Computed values

At the DFT-PBEsol level, zinc replacing aluminum (Zn<sub>Al</sub>) (next to 6 Al and 8 Ru) in Ru<sub>3</sub>CuAl<sub>4</sub> (Pmmm) (1 in 16) shows a ΔE<sub>sub</sub> of 1.60 eV.
At the DFT-r2SCAN level, magnesium replacing titanium (Mg<sub>Ti</sub>) in barium titanate (BaTiO<sub>3</sub>) (Amm2) (1 in 8) (remark: doubtful) shows a ΔE<sub>sub</sub> of 6.30 eV.
At the DFT-r2SCAN level, chlorine replacing tellurium (Cl<sub>Te</sub>) in Cd<sub>3</sub>ZnS<sub>3</sub>Te (R3m) (1 in 4) shows a ΔE<sub>sub</sub> of -0.04 eV.
At the DFT-HSE06 level, cobalt replacing molybdenum (Co<sub>Mo</sub>) in molybdenum monoboride (MoB) (C2/c) (1 in 14) shows a ΔE<sub>sub</sub> of 1.78 eV.
At the N12 level, zirconium replacing titanium (Zr<sub>Ti</sub>) (next to 2 Ge, 2 Mo, 3 Si and 4 Ti) in Ti<sub>5</sub>Mo<sub>5</sub>Ge<sub>3</sub>Si<sub>3</sub> (Cm) (1 in 10) (remark: doubtful: it includes the strain energy of another functional's geometry) shows a ΔE<sub>sub</sub> of 0.10 eV.
At the DFT-PBEsol level, rhenium replacing titanium (Re<sub>Ti</sub>) in titanium dioxide-II (Pbcn) (1 in 8) shows a ΔE<sub>sub</sub> of 5.75 eV.
At the DFT-PBEsol level, aluminum replacing boron (Al<sub>B</sub>) (next to 3 N) in B<sub>5</sub>N<sub>4</sub>As (Imm2) (1 in 25) shows a ΔE<sub>sub</sub> of 1.41 eV.
At the DFT-HSE06 level, manganese replacing cobalt (Mn<sub>Co</sub>) in L12 CoPt<sub>3</sub> (1 in 8) (remark: doubtful: it includes the strain energy of another functional's geometry) shows a ΔE<sub>sub</sub> of -0.72 eV.
At the DFT-r2SCAN level, Zn substituting for Cu in ZrCuGaGe (P4/nmm) (1 in 8) shows a ΔE<sub>sub</sub> of -0.02 eV.
According to DFT-HSE06, aluminum replacing silicon (Al<sub>Si</sub>) (site 7 of 8) in RuCoNi<sub>6</sub>Si<sub>8</sub> (Pm) (1 in 16) has a ΔE<sub>sub</sub> of 0.06 eV.
According to DFT-r2SCAN, tin replacing calcium (Sn<sub>Ca</sub>) in dicalcium cuprate (Ca<sub>2</sub>CuO<sub>3</sub>) (Immm) (1 in 10) has a ΔE<sub>sub</sub> of 5.07 eV.
According to DFT-r2SCAN, Pb substituting for Ge in alpha-cristobalite GeO2 (P41212) (1 in 8) has a ΔE<sub>sub</sub> of 3.56 eV.
According to DFT-r2SCAN, Pb substituting for Ag (next to 10 Ag and 2 Sn) in Ag5Sn (R32) (1 in 20) has a ΔE<sub>sub</sub> of 0.46 eV.
According to DFT-PBEsol, Cd substituting for In in Ag6InAl (R-3) (1 in 4) has a ΔE<sub>sub</sub> of 0.10 eV.
According to MACE-MPA-0 (machine-learned potential), cadmium replacing silver (Cd<sub>Ag</sub>) in CrAg<sub>3</sub>Se<sub>4</sub> (P-43m) (1 in 12) has a ΔE<sub>sub</sub> of -0.82 eV.
According to DFT-PBEsol, cobalt replacing copper (Co<sub>Cu</sub>) in Ti<sub>3</sub>CuAl<sub>2</sub> (P2/m) (1 in 4) has a ΔE<sub>sub</sub> of -0.23 eV.
According to AM05, lead replacing aluminum (Pb<sub>Al</sub>) (site 1 of 2) in monocalcium aluminate (CaAl<sub>2</sub>O<sub>4</sub>) (P2<sub>1</sub>/m) (1 in 8) (remark: doubtful: it includes the strain energy of another functional's geometry) has a ΔE<sub>sub</sub> of 7.68 eV.
At the DFT-HSE06 level, sulfur replacing antimony (S<sub>Sb</sub>) in CaZnSbH (R3m) (1 in 8) (remark: doubtful: it includes the strain energy of another functional's geometry) shows a ΔE<sub>sub</sub> of 0.00 eV.
According to r2SCAN+rVV10, Ge substituting for Sn in Cu2HgSnTe4 (I-42m) (1 in 4) has a ΔE<sub>sub</sub> of 0.38 eV.
At the DFT-HSE06 level, arsenic replacing phosphorus (As<sub>P</sub>) (next to 3 B and 1 Ga) in GaB<sub>2</sub>P<sub>2</sub>Sb (P3m1) (1 in 8) (remark: doubtful: it includes the strain energy of another functional's geometry) shows a ΔE<sub>sub</sub> of -0.05 eV.
According to DFT-r2SCAN, chlorine replacing selenium (Cl<sub>Se</sub>) in La<sub>2</sub>PtSe (R-3m) (1 in 7) has a ΔE<sub>sub</sub> of 0.19 eV.
At the vdW-DF-cx level, antimony replacing tellurium (Sb<sub>Te</sub>) (site 1 of 4) in HfTiSe<sub>2</sub>Te<sub>2</sub> (P3m1) (1 in 12) (remark: doubtful: it includes the strain energy of another functional's geometry) shows a ΔE<sub>sub</sub> of 1.24 eV.
According to DFT (LDA), bromine replacing selenium (Br<sub>Se</sub>) in Ag<sub>2</sub>InGaSe<sub>2</sub>Te<sub>2</sub> (C2) (1 in 8) (remark: doubtful: it includes the strain energy of another functional's geometry) has a ΔE<sub>sub</sub> of 0.27 eV.
At the DFT-PBEsol level, scandium replacing copper (Sc<sub>Cu</sub>) (site 2 of 2) in kesterite Cu<sub>2</sub>ZnGeTe<sub>4</sub> (1 in 8) shows a ΔE<sub>sub</sub> of -1.07 eV.